Calculated properties

ZnTiSb2 in R3m
functional: PET-OMAD-S (machine-learned potential)
remark: without LO-TO splitting
ω_max(Γ): 257 cm^-1

CSi3 in P-4m2, No. 115, under biaxial strain of +3.6% in the (001) plane, other dimensions fixed
functional: SevenNet-0 (machine-learned potential)
remark: doubtful: it relaxed to a cell whose proportions differ from the given one's by over 8%; without LO-TO splitting
ω_max(Γ): 571 cm^-1

Al5PtRh4 in P4/m, No. 83
functional: PET-OMat-S (machine-learned potential)
remark: without LO-TO splitting
ω_max(Γ): 345 cm^-1

nickeline (nickel arsenide) in P6_3/mmc, No. 194, +2% biaxial strain parallel to (10-10)
functional: DFT-PBE
remark: without LO-TO splitting
ω_max(Γ): 261 cm^-1